DFT results

amorphous InGaZnO₄ (quenching rate = 270 K/ps) with one O atom replaced by N, on O site, pre-defect bond distances to Zn/In/In = 1.93/2.06/2.13 Å by HISS (remark: a learned potential made the glass; not checked against measurements, and a related check on crystals missed; a single hole may be bound too weakly; one site in one model; includes a lasting rearrangement of the glass) → effective correlation energy U_eff 1.43 eV